[DFT (PBE)] tetragonal SnHfO₄ (P4̄2₁m, tetragonal): computed min. direct gap = 2.649 eV
[rSCAN] monoclinic ordered Hf₀.₂₅Zr₀.₇₅O₂ (C2/m, monoclinic), at 4 GPa: computed min. direct gap = 4.227 eV
[PBE+D3(BJ)+U] orthorhombic Mg₇PbSe₆Te₂ (Amm2, orthorhombic): computed min. direct gap = 2.042 eV
[PBE0@PBE] orthorhombic SnSi₅Ge₆ (Pmm2, orthorhombic), -0.75% uniaxial strain along [010] (remark: doubtful: the step to a band edge, which was taken from another method's bands, may not hold here): computed min. direct gap = 1.473 eV